Calculated properties

| formula | space group | case | functional | remark | result | lab value |
|---|---|---|---|---|---|---|
| cubic lutetium dihydride | - | under +4.5% shear between [001] and [110] | HISS | - | density of states within about 0.2 eV of the Fermi energy 0.155 states/eV per atom; Fermi velocity averaged over the Fermi surface 9.028 10⁵ m/s; strain energy Es 5.796 meV atom⁻¹; shear component of the stress tensor 3.938 GPa | - |
| rhombohedral Cd₄ZnS₂Te₃ | R3m | - | HSE06 | - | theoretical smallest direct gap 0.948 eV | - |
| tetragonal SnSrN₂ | I4̄2d | keeping the CaSnN₂ lattice | HSE06 | - | mean nearest-neighbour (NN) spacing 2.131 Å; average of the 4 shortest interatomic distances from the Sr site 2.459 Å | - |
| 2H-AuAlO2 | P63/mmc | on the lattice of InAlO2 | r2SCAN | - | theoretical E_gap 0.4 eV | - |
| rhombohedral zirconium disulfide | R3̄m | - | HSE06 | - | theoretical E_gap 1.6 eV | ZrS2 (P-3m1): band gap 1.82 eV |
| BaAuGaSn2 | I4mm | - | HSE06 | - | mean atomic volume 26 A^3/atom | - |
| triclinic InAgGeTe₃S | P1 | - | GW (G0W0@PBEsol) | - | theoretical E_gap 1.4 eV | - |
| rhombohedral perovskite potassium niobate | - | (112̄0)-plane biaxial strain: +2.4% | PBEsol | - | lowest zone-center optical phonon frequency (negative if imaginary) 154.1 cm⁻¹; Tr(κL)/3 at room temperature 6.744 W m⁻¹ K⁻¹; lattice thermal conductivity perpendicular to the c axis at room temperature 7.066 W m⁻¹ K⁻¹; c-axis κ_lat at room temperature 6.101 W m⁻¹ K⁻¹; Tr(κL)/3 at room temperature with zero isotopic mass variance 6.775 W m⁻¹ K⁻¹ | unstrained KNbO3 (orthorhombic, Amm2): thermal conductivity 4 W/(m K) |
| MgGa2PbN4 | I-42m | - | PET-OMAD-S+D3(BJ) (machine-learned potential) | without LO-TO splitting | highest phonon wavenumber at q = 0 (without LO–TO splitting) 611 cm⁻¹ | - |
| orthorhombic Pt₂YCa | Amm2 | - | BLYP | - | heat of formation -1.3 eV atom⁻¹ | - |
| Ba2CaZn | Cmm2 | - | PET-OMAD-S (machine-learned potential) | - | mean atomic volume 39 A^3/atom | - |
| LuNbO4 | P4/nbm | - | PBEsol | - | low-frequency dielectric constant 24 | LuNbO4 (C2/c): static permittivity 17.4 (ceramic, microwave frequency (GHz)) |